Computed values

Compound & Case & Theory & Remark & Mean bond length from Ru to the ligand's O [Å] & Mean bond length from Ru to water [Å] & Number of hydrogen bonds donated to the outer waters & Number of hydrogen bonds accepted from the outer waters \\
\hline
[Ru(HO$_{2}$)$_{2}$(H$_{2}$O)$_{4}$]2+ cation in aqueous media & octahedral, triplet, ligand bound by 2 O, protonated at O ×2; ligand, in any protonation state: peroxide & B3LYP-D4/C-PCM with 12 explicit outer waters & a ligand is largely a radical, so the oxidation state is only formal & 1.905 & 2.068 & 9 & 1 \\